DFT results

unsupported 6-cation-layer (010) slab cleaved from ferroelectric o-ZrO₂ (Pca21), polar axis c, 2×1 cell, bare, doped with 1 Al for Zr and 1 interstitial H per 54 Å² cell, dopants in the outermost cation layer by PBEsol on r²SCAN+rVV10 geometries (remark: the same calculation in r2SCAN+rVV10 missed its lab check) -> dopant site energy relative to the mid-film position (negative = more stable) -1.070 eV per Al
freestanding (10-10)-oriented film of wurtzite GaN (P63mc, 6 cation layers thick), 2×1 cell, bare, doped with 1 Al for Ga per 33 Å² cell, dopants in the second cation layer by r²SCAN on r²SCAN+rVV10 geometries (remark: the same calculation in r2SCAN+rVV10 missed its lab check) -> dopant site energy relative to the mid-film position (negative = more stable) 0.002 eV per Al
free-standing (110)-cut membrane of rutile-structured TiO₂ (P42/mnm) comprising 6 cationic layers, 2×1 cell, bare, doped with 1 Al for Ti and 1 interstitial H per 38 Å² cell, dopants in the second cation layer by r²SCAN on r²SCAN+rVV10 geometries (remark: the same calculation in r2SCAN+rVV10 missed its lab check) -> dopant site energy relative to the mid-film position (negative = more stable) -0.175 eV per Al
a free-standing (001) film of 6 cation layers cut from monoclinic (P21/c) HfO2, 2×1 cell, bare, doped with 2 Al for Hf and 1 O vacancy per 53 Å² cell, dopants in the second cation layer by r²SCAN+rVV10 (remark: this method missed its lab check) -> dopant site energy relative to the mid-film position (negative = more stable) -0.587 eV per Al